Ni (nickel) (Fm-3m), unsupported 1.2-nm-thick nanosheet with (111) faces, made, thickness of 6 atomic planes by RPBE on rescaled PBEsol geometries => largest atomic magnetic moment 0.72 μB, lowest atomic magnetic moment (negative if opposed to the largest) 0.67 μB, net sum of the atomic magnetic moments (per 6-atom cell) 4.20 μB